First-principles data

* Nb2VO5 in #4: r2SCAN+U E_form -2.71 eV atom⁻¹
* YThAu2AlSn in #115: HSEsol E_form -0.81 eV atom⁻¹
* MoMn3As3 in #129: r2SCAN+rVV10 E_form -0.22 eV atom⁻¹
* SnIr2O6 in Pbcn: r2SCAN+rVV10 E_form -1.19 eV atom⁻¹
* WNiRu in #40: DFT (r2SCAN) E_form 0.01 eV atom⁻¹
* MnCuZnP2 in Pmc21: r2SCAN+rVV10 E_form -0.23 eV atom⁻¹
* Sc4N in #10: DFT (r2SCAN) E_form -0.81 eV atom⁻¹
* GeS4 in #5: r2SCAN+rVV10 E_form -0.20 eV atom⁻¹